Within DFT-r2SCAN, ZnIrNiFe in I-4m2 is found to have a shortest Fe–Ir distance of 2.55 angstrom, a shortest Fe–Ni distance of 2.55 angstrom and a shortest Ni–Zn distance of 2.55 angstrom.

Sc2CoPt3Si4 in P-4m2 was studied in DFT-r2SCAN, where its shortest Pt–Si distance equals 2.36 angstrom, its shortest Co–Si distance equals 2.38 angstrom and its shortest Sc–Si distance equals 2.91 angstrom.

Within r2SCAN+rVV10, Rb6HCl2F3 in C2/m is found to have a shortest Rb–F distance of 2.80 angstrom, a shortest Rb–H distance of 3.05 angstrom and a shortest Rb–Cl distance of 3.15 angstrom.

LaNi4Si2 in I4/mcm was studied in DFT-r2SCAN, where its shortest Ni–Ni distance equals 2.33 angstrom, its shortest Ni–Si distance equals 2.43 angstrom and its shortest La–Ni distance equals 2.89 angstrom.

Ti4CeS8 in R-3m was studied in DFT-r2SCAN, where its shortest Ti–S distance equals 2.43 angstrom and its shortest Ce–S distance equals 2.78 angstrom.

K2TmCO7P in P21/m was studied in DFT-r2SCAN, where its shortest C–O distance equals 1.24 angstrom, its shortest P–O distance equals 1.54 angstrom, its shortest Tm–O distance equals 2.19 angstrom and its shortest K–O distance equals 2.58 angstrom.

Within DFT-r2SCAN, Pt4Pd3Ir in I4/mmm is found to have a shortest Ir–Pt distance of 2.75 angstrom, a shortest Pd–Pt distance of 2.75 angstrom and a shortest Pd–Pd distance of 2.76 angstrom.

ReLa6O12 in R-3 was studied in DFT-r2SCAN, where its shortest Re–O distance equals 1.95 angstrom and its shortest La–O distance equals 2.33 angstrom.